r²SCAN run on MgZrGe2O7 (C2), neutral H in an interstitial position, supercell of 33 atoms finished: net μ_spin per cell = 1 μB
optB88-vdW run on InGaAl3N5 (Cm), neutral Al vacancy (site 3 of 3), 30-atom cell finished: net μ_spin per cell = 3 μB, largest local magnetic moment (spin contribution) = 0.446 μB
PBEsol+SOC run on NaCl-type tin(II) selenide, substitutional W on the Sn site, substitution level 1/16 (remark: doubtful: the moment doesn't fit the electron count, so bands are partly filled on this k-mesh) finished: net μ_spin per cell = 2.494 μB, largest local magnetic moment (spin contribution) = 1.662 μB, largest magnitude of the atomic orbital moment μL = 0.220 μB
BEEF-vdW run on CaIrO3-type magnesium metasilicate, substitutional B on the Si site, substitution level 1/12 finished: net μ_spin per cell = 1 μB, largest local magnetic moment (spin contribution) = 0.423 μB
r²SCAN run on kagome-staircase nickel orthovanadate, substitutional In on the Ni site (site 2 of 2), substitution level 1/6 finished: net μ_spin per cell = 9 μB, largest local magnetic moment (spin contribution) = 1.605 μB
r²SCAN run on Ba3HfTi2O9 (P-3m1), substitutional vanadium on the Ti site, substitution level 1/4 finished: net μ_spin per cell = 1 μB, largest local magnetic moment (spin contribution) = 0.861 μB
MS1 run on CrIr2Rh (I-4m2), neutral Cr-on-Ir antisite defect (site 1 of 2), supercell of 32 atoms (remark: doubtful) finished: net μ_spin per cell = 14.76 μB, largest local magnetic moment (spin contribution) = 2.300 μB
optB88-vdW run on ilmenite-type LN, substitutional Hg on the Li site, substitution level 1/8 finished: net μ_spin per cell = 0.987 μB, largest local magnetic moment (spin contribution) = 0.318 μB
HSE run on Na2MnTiS4 (P2/m), substitutional Fe on the Mn site, substitution level 1/4 (remark: doubtful) finished: net μ_spin per cell = 1 μB
HSE run on dipotassium diselenide (P-62m), neutral interstitial K, supercell of 36 atoms (remark: doubtful) finished: net μ_spin per cell = 1 μB
r²SCAN run on wolframite-type gallium orthotantalate, substitutional Fe on the Ga site, substitution level 1/4 finished: net μ_spin per cell = 5 μB, largest local magnetic moment (spin contribution) = 4.048 μB
GGA-PBEsol run on K2Na3AuO4 (C2/m), neutral interstitial K, supercell of 30 atoms finished: net μ_spin per cell = 0.973 μB, largest local magnetic moment (spin contribution) = 0.368 μB
GGA-PBEsol run on Rb2AgCoCl6 (Fm-3m), substitutional Zn on the Co site, substitution level 1/4 finished: net μ_spin per cell = 0.991 μB, largest local magnetic moment (spin contribution) = 0.315 μB
r²SCAN+rVV10 run on ordered AlP0.25As0.75 (I-42m), substitutional Ge on the P site, substitution level 1/5 (remark: doubtful: the moment doesn't fit the electron count, so bands are partly filled on this k-mesh) finished: net μ_spin per cell = 0.547 μB, largest local magnetic moment (spin contribution) = 0.076 μB
GGA-PBEsol run on Cd2MnSbO6 (C2/m), substitutional In on the Cd site, substitution level 1/8 (remark: not the ground state) finished: net μ_spin per cell = 16.93 μB, largest local magnetic moment (spin contribution) = 3.502 μB
r²SCAN run on orthorhombic MgSiN2 (Pna21), B substituting for Si, 1 in 8 finished: net μ_spin per cell = 1 μB, largest local magnetic moment (spin contribution) = 0.262 μB